Simulation summary

| formula | method | remark | Cahill-Pohl minimum thermal conductivity at 300 K [W/(m K)] | Cahill-Pohl minimum thermal conductivity at high temperature [W/(m K)] | longitudinal speed of sound [km/s] | transverse speed of sound [km/s] |
|---|---|---|---|---|---|---|
| amorphous Si67H20C13 at 2.402 g/cm³ | r2SCAN+rVV10 | a learned potential made the glass; the alloy has partly unmixed | 1.2 | 1.6 | 7.74 | 4.33 |
| amorphous Si79K21 oxide | r2SCAN+rVV10 | a learned potential made the glass | 0.91 | 1.0 | 5.23 | 3.07 |
| a-In–Sn–Si–O (17.8 at.% In, 14.2 at.% Sn, 4.4 at.% Si and 63.7 at.% O) | r2SCAN+rVV10 | a learned potential made the glass | 0.93 | 1.0 | 5.19 | 2.60 |
| amorphous Ga41In31Ge15Sn13 oxide | r2SCAN+rVV10 | a learned potential made the glass | 0.96 | 1.1 | 5.15 | 2.61 |
| a-B:H (60 at.% B and 40 at.% H, 1.435 g/cm3) | r2SCAN+rVV10 | a learned potential made the glass | 1.6 | 2.2 | 7.33 | 4.20 |
| a-Al–La–Y–O (25.6 at.% Al, 7.2 at.% La, 7.2 at.% Y and 60 at.% O) | r2SCAN+rVV10 | a learned potential made the glass | 1.1 | 1.3 | 6.22 | 3.30 |
| a-Si–Al–Ba–O–N (24.9 at.% Si, 8.8 at.% Al, 4.6 at.% Ba, 50 at.% O and 11.7 at.% N) | r2SCAN+rVV10 | a learned potential made the glass | 1.1 | 1.2 | 5.95 | 3.36 |
| amorphous Zn67W20Ge13 oxide | r2SCAN+rVV10 | a learned potential made the glass | 0.78 | 0.85 | 4.15 | 2.13 |
| a-SiCN:H (27 at.% Si, 33 at.% C, 13 at.% N and 27 at.% H, 2.168 g/cm3) | r2SCAN+rVV10 | a learned potential made the glass | 1.5 | 2.1 | 8.17 | 4.88 |
| a-GeSbTeSe (atomic ratio Ge:Sb:Te:Se = 49:7:22:22) | r2SCAN+rVV10 | a learned potential made the glass; its conductivities tend to be high | 0.35 | 0.36 | 2.82 | 1.57 |
| a-GeSbTeSe (atomic ratio Ge:Sb:Te:Se = 18:34:23:25) | r2SCAN+rVV10 | a learned potential made the glass; its conductivities tend to be high | 0.29 | 0.29 | 2.46 | 1.35 |
| amorphous LaAlO3 | r2SCAN+rVV10 | a learned potential made the glass | 0.91 | 1.0 | 5.27 | 2.74 |
| a-Si–Al–O–N (32.1 at.% Si, 9 at.% Al, 21.2 at.% O and 37.7 at.% N) | r2SCAN+rVV10 | a learned potential made the glass | 1.5 | 2.1 | 8.94 | 5.09 |
| a-Zr–Hf–Nb–Y–O (11.8 at.% Zr, 8.6 at.% Hf, 7.6 at.% Nb, 4.9 at.% Y and 67.1 at.% O) | r2SCAN+rVV10 | a learned potential made the glass | 0.99 | 1.1 | 5.29 | 2.76 |
| amorphous C48Si39N13 at 2.506 g/cm³ | r2SCAN+rVV10 | a learned potential made the glass | 1.5 | 2.2 | 9.70 | 5.75 |
| amorphous Si52C23H18B7 at 1.902 g/cm³ | r2SCAN+rVV10 | a learned potential made the glass | 1.1 | 1.4 | 6.99 | 4.35 |